According to AM05, Cd2Hg4Se5S [Cm, monoclinic] has a formation energy referenced to the Cmc21 phases of CdHg2S3 and CdHg2Se3 of -0.127 meV per atom.
According to HSEsol, Cd2Hg4Se3S3 [P1, triclinic] (remark: doubtful: it includes the strain energy of another functional's geometry) has a formation energy referenced to the Cmc21 phases of CdHg2S3 and CdHg2Se3 of -0.407 meV per atom.